DFT results

At the HISS level, the (11-20) surface of BaAlSnH (P3m1) (9.1 Å film) shows a computed minimum direct energy gap of 0.991 eV.

At the DFT-HSE06 level, a (11-20) slab of Th2N2S (P-3m1) (d_slab = 12.0 Å) shows a computed minimum direct energy gap of 2.356 eV.

At the DFT-HSE06 level, a (1 0 0) slab of CaHOF (Pmn21) (d_slab = 5.3 Å) shows a computed minimum direct energy gap of 5.103 eV.

According to DFT (LDA), a sheet of BSe (R-3m) (1 layer) has a computed minimum direct energy gap of 3.287 eV.

According to DFT-PBEsol, a (0 1 0) slab of In2SnTeO8 (Cmmm) (d_slab = 7.0 Å) has a computed minimum direct energy gap of 1.251 eV.

At the DFT-HSE06 level, MgAg2SiS4 (I-42m) shows a computed minimum direct energy gap of 2.726 eV and a hole effective mass (harmonic mean over directions) of 1.098 mₑ.

According to HISS, Sn2Ge3Te5 (Cm) has a computed minimum direct energy gap of 0.592 eV.

According to r2SCAN+D3(BJ), an atomically thin sheet of ZrSn2S5Se (Cm) (2 ML) has a computed minimum direct energy gap of 1.173 eV.